diamond cubic Si (Fd3̄m), Au substitutional next to interstitial vanadium, net spin 1 μB at charge +1 and 2 μB at charge 0 | HISS (remark: may be a broken-symmetry spin state; the carrier changes its orbital on the way; such barriers missed their lab check, and real ones can be far lower) | Marcus capture barrier (electron capture at charge +1): 1.54 eV | Marcus capture barrier (hole capture at charge 0): 0.18 eV
zinc blende CdTe (F4̄3m), Cd-site Zr (Zr_Cd), net spin 0 μB at charge +2 and 1 μB at charge +1 | DD-r²SCAN (remark: such barriers missed their lab check, and real ones can be far lower) | Marcus capture barrier (electron capture at charge +2): 0.35 eV | classical capture barrier from the configuration-coordinate curves (hole capture at charge +1): 0.55 eV | Marcus capture barrier (hole capture at charge +1): 0.48 eV